magnesium aluminate (MgAl2O4) (R3m, rhombohedral) by r²SCAN -> electrons per atom (filled shells, Al 3p) 0.7, band centre from the valence band top (filled shells, Al 3p) -3.76 eV, electrons per atom (filled shells, O 2p) 5.3, band centre from the valence band top (filled shells, O 2p) -2.60 eV
LuRuB4 (Pbam, orthorhombic) by r²SCAN -> electrons per atom (filled shells, Lu 5d) 2.1, band centre from the Fermi level (filled shells, Lu 5d) -4.65 eV, electrons per atom (filled shells, Lu 4f) 14, band centre from the Fermi level (filled shells, Lu 4f) -4.67 eV, electrons per atom (filled shells, Ru 4d) 7.0, band centre from the Fermi level (filled shells, Ru 4d) -3.50 eV
Hg3Sb2Br2 (P-1, triclinic) by r2SCAN+rVV10 -> electrons per atom (filled shells, Br 4p) 5.6, band centre from the valence band top (filled shells, Br 4p) -3.30 eV
ZnIn2S4 (P2/m) by r2SCAN+rVV10 -> electrons per atom (filled shells, Zn 3d) 10, band centre from the valence band top (filled shells, Zn 3d) -5.85 eV, electrons per atom (filled shells, In 5s) 0.9, band centre from the valence band top (filled shells, In 5s) -6.13 eV, electrons per atom (filled shells, In 5p) 1.5, electrons per atom (filled shells, S 3p) 4.8
Sc3InAl (Cmcm, orthorhombic) by r²SCAN -> electrons per atom (filled shells, Sc 3d) 1.9, band centre from the Fermi level (filled shells, Sc 3d) -1.26 eV, electrons per atom (filled shells, In 5s) 1.2, band centre from the Fermi level (filled shells, In 5s) -6.08 eV, electrons per atom (filled shells, In 5p) 2.5, band centre from the Fermi level (filled shells, In 5p) -2.59 eV
BiMgPtO6 (P42nm) by r²SCAN -> electrons per atom (filled shells, O 2p) 5.0, band centre from the Fermi level (filled shells, O 2p) -3.13 eV
Na5AuSb2 (R-3m, rhombohedral) by r2SCAN+rVV10 -> electrons per atom (filled shells, Au 5d) 9.8, band centre from the valence band top (filled shells, Au 5d) -4.33 eV, electrons per atom (filled shells, Sb 5s) 1.7, band centre from the valence band top (filled shells, Sb 5s) -8.78 eV, electrons per atom (filled shells, Sb 5p) 4.5, band centre from the valence band top (filled shells, Sb 5p) -1.61 eV
CsK2Hg2Br7 (I4/mmm) by r2SCAN+rVV10 -> electrons per atom (filled shells, Cs 5p) 6.0, band centre from the valence band top (filled shells, Cs 5p) -7.15 eV, electrons per atom (filled shells, K 3p) 6.0, band centre from the valence band top (filled shells, K 3p) -12.83 eV, electrons per atom (filled shells, Hg 5d) 10, band centre from the valence band top (filled shells, Hg 5d) -6.04 eV
RbBa2BiO (P4/mmm, tetragonal) by r2SCAN+rVV10 -> electrons per atom (filled shells, Rb 4p) 6.0, band centre from the valence band top (filled shells, Rb 4p) -11.55 eV, electrons per atom (filled shells, Ba 5p) 5.9, band centre from the valence band top (filled shells, Ba 5p) -13.65 eV, electrons per atom (filled shells, Bi 6s) 1.8, band centre from the valence band top (filled shells, Bi 6s) -9.52 eV
SrInSnH (P3m1, trigonal) by r2SCAN+rVV10 -> electrons per atom (filled shells, In 5s) 1.1, band centre from the valence band top (filled shells, In 5s) -6.70 eV, electrons per atom (filled shells, In 5p) 2.3, band centre from the valence band top (filled shells, In 5p) -3.54 eV, electrons per atom (filled shells, Sn 5s) 1.4, band centre from the valence band top (filled shells, Sn 5s) -7.47 eV
V6Ga2N (I4/mmm, tetragonal) by r²SCAN -> electrons per atom (filled shells, N 2p) 4.1, band centre from the Fermi level (filled shells, N 2p) -6.01 eV
Mn4Ni4GeSi3 (Pm) by r²SCAN -> electrons per atom (filled shells, Ge 4p) 3.3, band centre from the Fermi level (filled shells, Ge 4p) -4.22 eV, electrons per atom (filled shells, Si 3p) 3.3, band centre from the Fermi level (filled shells, Si 3p) -4.35 eV
Pd4GaSn (Pnma) by r²SCAN -> electrons per atom (filled shells, Sn 5s) 1.3, band centre from the Fermi level (filled shells, Sn 5s) -8.01 eV, electrons per atom (filled shells, Sn 5p) 2.5, band centre from the Fermi level (filled shells, Sn 5p) -3.74 eV
Li2WF6 (P42/mnm) by r2SCAN+U -> electrons per atom (filled shells, W 5d) 3.3, band centre from the valence band top (filled shells, W 5d) -4.06 eV, electrons per atom (filled shells, F 2p) 5.6, band centre from the valence band top (filled shells, F 2p) -5.13 eV
MnRh2Ga3 (P4/mmm, tetragonal) by r²SCAN -> electrons per atom (filled shells, Mn 3d) 5.8, band centre from the Fermi level (filled shells, Mn 3d) -2.47 eV, electrons per atom (filled shells, Rh 4d) 8.4, band centre from the Fermi level (filled shells, Rh 4d) -2.98 eV, electrons per atom (filled shells, Ga 4s) 1.0, band centre from the Fermi level (filled shells, Ga 4s) -7.80 eV
Ca2BiSb2 (P4/mbm, tetragonal) by r2SCAN+rVV10 -> electrons per atom (filled shells, Sb 5p) 4.3, band centre from the Fermi level (filled shells, Sb 5p) -1.86 eV